Computed values

SnFr2I4, (100) film, slab thickness of about 9 Å, indexed in the ordered cell, I atoms nearest the surface replaced with Cl by HSE06 → E_vac − E_VBM 4.83 eV
FeNi5 [Cmmm], (010) surface, 5.2 Å film by r²SCAN → largest on-site spin moment 3.093 μB
Bi2STeI2, neutral vacancy on the Bi sublattice (V_Bi) (next to 3 I, 2 S and 1 Te) in a sheet, 36-atom host supercell by PBEsol (remark: doubtful) → E_vac − E_VBM 5.38 eV
ilmenite-type SnZnO3 [R-3, no. 148], Fe incorporated on the Sn sublattice (Fe_Sn), 1 out of 8 by PBEsol → total magnetic moment per cell 4 μB, largest on-site spin moment 3.083 μB
(100) Na2FrSbS4 surface [I-42m, no. 121], film thickness 3.7 Å by PBEsol → theoretical energy band gap 2.25 eV
In4GaNAs4 [I-4], (100) surface, 4.5 Å film by PBEsol → E_surf 0.95 J/m2
YMg5, (101) film, approximately 13 Å in thickness, {301}-oriented in the parent tetragonal frame, cadmium in place of the outermost magnesium by PBEsol → theoretical energy band gap 0.00 eV
Ga4CuCo5 [P4/mmm, no. 123] by HSE06 (remark: doubtful: it includes the strain energy of another functional's geometry) → ΔHf -0.06 eV per atom
Ge5Si9C2 [Pm, no. 6], Sn incorporated on the Si sublattice (Sn_Si) (site 4 of 9), 1 out of 18 by SG4 → substitution energy E_sub 0.82 eV
SnS2 [I41/amd, no. 141], Se incorporated on the Sn sublattice (Se_Sn), 1 out of 8 by GW (G₀W₀@HSE06) → theoretical largest energy gap near the Fermi level 1.894 eV, theoretical energy of the lowest unoccupied state relative to the highest occupied state 1.894 eV [expt.: SnS2 (P-3m1): band gap = 2.22 eV (single crystal, n-type, grown by chlorine vapor transport)]
Ca2H3F [Pmc21, no. 26] by r²SCAN → cell volume per atom 12.3 Å3/atom
MnRu5Ga4 [P4/mmm] by r²SCAN → cell volume per atom 13.4 Å3/atom